Computed values

crystal	space group	case	theory	remark	result
tetragonal Cs2HfBr5I	I4mm, #107	(110) in-plane biaxial strain of +2%	r2SCAN meta-GGA	-	mean atomic volume 39.2 Å³ per atom
SrPdSb2O6	R3	on the lattice of SrPdBi2O6	HSE06 hybrid DFT	doubtful	hole conductivity effective mass (directional harmonic mean) 8.447 m₀